corundum (Al2O3), ruthenium on the aluminum site, charge 0, spin 1/2, about C3 symmetry, nucleus: Al with 6 O at 1.85 to 1.97 Å, 2.81 Å from the atom with the most spin, mean of 3 alike
functional: HSE06
remark: the isotropic part lacks core polarization
isotropic hyperfine parameter a for ²⁷Al: 4.95 MHz
axial part b of the aluminum-27 hyperfine interaction (A∥ = A_iso + 2b): 0.79 MHz

2H-AlN, complex formed by a nitrogen interstitial and a nitrogen interstitial, charge -1, spin 1/2, about C1 symmetry, nucleus: Al with 4 N at 1.80 to 1.86 Å, 2.58 Å from the atom with the most spin
functional: HSE06
remark: the isotropic part lacks core polarization
isotropic hyperfine parameter a for ²⁷Al: 27.3 MHz
axial part b of the aluminum-27 hyperfine interaction (A∥ = A_iso + 2b): 2.85 MHz